Calculated properties

Ir2AuZn3 [P4/mmm], (110) surface, 8.7 Å film | r2SCAN+SOC (remark: doubtful: it includes the strain energy of another functional's geometry) | γ_surf: 1.6 J/m2
MgZrO3 [R-3], (0001) surface, 9.4 Å film | HISS | electron affinity: 0.8 eV
Fe5Sn intermetallic [C2/m], (110) slab, film thickness 14.2 Å | HSE12s | calculated energy gap: 0.0 eV
Ba2S3Se3Y4 [C2/m] | SevenNet-l3i5 (machine-learned potential) | vt (polycrystal): 2.392 km s⁻¹ | Debye characteristic temperature from elastic data: 268.4 K
Pt3Au intermetallic [P4/mmm], point defect In_Au, dopant: In, 12.5% | DFT (r2SCAN) | cell parameter a: 2.807 angstrom | lattice parameter c: 8.079 angstrom | average distance from the dopant site to its 12 nearest neighbors: 2.850 angstrom | relative variation of the volume per atom: 0.323 %
NpOS [P4/nmm], (100) slab, film thickness 3.7 Å | DFT-PBEsol | maximum site-projected spin moment: 2.608 μB
CrIr5 [Amm2] | DFT (r2SCAN) | Debye characteristic temperature from elastic data: 401.2 K
indium gallium aluminum arsenide (In4GaAl2As7) [P1], point defect Vac_As× (site 3 of 7), 28-atom supercell | DFT (LDA) | calculated largest gap near EF: 0.275 eV | calculated highest occupied to lowest unoccupied eigenvalue gap: 0.000 eV
La5NS4 [C2/m], Zr substituting for La (site 2 of 3), 1 in 15 | DFT-PBEsol | cell parameter a: 6.812 angstrom | lattice parameter b: 3.937 angstrom | lattice parameter c: 16.96 angstrom | average distance from the dopant site to its 6 nearest neighbors: 2.512 angstrom | relative variation of the volume per atom: -2.141 %
AsN2SZr4 [P-6m2], point defect S_i×, 32-atom supercell | BEEF-vdW | density of electronic states g(E) within roughly 0.4 eV on either side of the Fermi level: 0.396 states/eV per atom
C3PZr4 [R-3m], point defect Vac_Zr× (3-fold site), 32-atom cell, chemical potentials of the pure elements | vdW-DF3-opt1 (remark: doubtful: it includes the strain energy of another functional's geometry) | formation enthalpy: 6.8 eV
ruthenium rhodium aluminum silicide (RuRhAlSi) [F-43m], (110) slab, film thickness 4.2 Å | HSE12s | calculated energy gap: 0.0 eV
Sb2STe2 [R-3m], sheet, 2 layers | HSE06+D3 | ionisation energy: 5.1 eV
AlAtSe [C2/m], point defect Br_Se, 1 out of 12 | rVV10 | calculated largest gap near EF: 0.881 eV | calculated highest occupied to lowest unoccupied eigenvalue gap: 0.000 eV
Cu2GeMgTe4 [I-42m], point defect Ag_Cu, 1 out of 10 | hybrid DFT (HSE06) (remark: doubtful: it includes the strain energy of another functional's geometry) | substitutional energy: 0.2 eV
lithium zinc nitride (Li4ZnN2) [R-3m], (11-20) slab, film thickness 3.6 Å | DFT (LDA) | electron affinity: 2.0 eV
palladium tin telluride (Pd6SnTe2) [I4mm], (100) slab, film thickness 6.0 Å | DFT (r2SCAN) | calculated energy gap: 0.0 eV
AgIn4 intermetallic [I4/mmm], (110) slab, film thickness 7.0 Å | SCAN+rVV10 (remark: doubtful: it includes the strain energy of another functional's geometry) | γ_surf: 0.5 J/m2
copper manganese selenide (Cu4MnSe4) [I-42m], (001) slab, film thickness 16.7 Å | optPBE-vdW | workfunction: 4.7 eV
palladium nickel germanide (PdNiGe) [P4/nmm], point defect Pb_Ni, 1 out of 8 | DFT-PBEsol | substitutional energy: 4.4 eV
AlAsB2P2 [I-4m2], (100) slab, film thickness 8.6 Å | HSE12 (remark: doubtful: it includes the strain energy of another functional's geometry) | γ_surf: 1.2 J/m2
calcium bismuth fluoride (CaBi2F8), (100) thin film, thickness t ≈ 8 Å (ordered-cell indices), Cl substitution at the outermost F sites | DFT (r2SCAN) | electron affinity: 4.6 eV
Cd3ZnS4 [Amm2] | HISS | calculated largest gap near EF: 2.700 eV | calculated highest occupied to lowest unoccupied eigenvalue gap: 2.700 eV
LaFe2C2 [Fddd], (010) surface, 8.5 Å film | optB88-vdW | density of electronic states g(E) within roughly 0.2 eV on either side of the Fermi level: 0.530 states/eV per atom